formula & symmetry & case & theory & remark & result \\
\hline
pristine In₀.₅Ga₀.₅As(110) & - & etch step CHF3(g) → CHF2 (on 1 As) + F (on 1 Ga) (CHF3 breaking its C-F bond), simulation box with 1.46 nm² in-plane area & HSE06-D3(BJ)//r2SCAN+rVV10 & its k-points omit Γ, so the gap may be too wide; the alloy is an ordered stand-in & calculated thin-slab energy gap before the reaction step, taking surface states into account 1.97 eV; energy of the highest occupied state of the initial slab, referenced to vacuum -5.54 eV; vacuum-aligned LUMO level of the starting slab -3.56 eV; calculated thin-slab band gap including surface states at the transition state 1.99 eV; calculated electronic band gap of the product-adsorbed thin slab, with surface states included 2.00 eV \\
InGaZnO4 (R3m) with Mn on 11.1% of the In sites (1.4×10²¹ cm⁻³) & - & crystal with Ga and Zn in separate layers, periodic array of neutral dopants, at the undoped r2SCAN lattice, no spin-orbit coupling & HSE06 on r2SCAN geometries & not checked against measurements; other states lie between the host-like edges & calculated doped-minus-undoped band gap difference using the host-like band edges 0.080 eV; calculated energy gap between the highest occupied and lowest unoccupied bands of the doped cell on the k-point mesh 2.301 eV \\
the aqueous conversion of [Mg(C5H7O2)(OH)(H2O)3] (octahedral, singlet, ligand bound by 2 carbonyl O) to [Mg(C5H7O2)(OH)(H2O)2] (trigonal bipyramidal, singlet, ligand bound by 2 carbonyl O) & - & balanced by liquid water; ligand, in any protonation state: acetylacetonate & r2SCAN-D4/SMD//B3LYP-D4 with no outer waters & not checked against measurements & standard Gibbs free energy change at 25 °C 3.4 kJ/mol \\
dizinc stannate & P4₁22 & N at an interstitial site & DFT (r2SCAN) & - & Bader charge on N for defect charge state q = +3 0.51 e; Bader charge on N for defect charge state q = +2 0.22 e; Bader charge on N for defect charge state q = +1 -0.27 e; Bader charge on N for defect charge state q = 0 -0.50 e; Bader charge on N for defect charge state q = -1 -0.94 e \\